Simulation summary

Q: What does DFT (HSE06) give for ZnCr(BO3)2 (No. 148) (start: HSE06)?
A: The band gap of the HSE06 run from which G0W0 starts is 1.91 eV.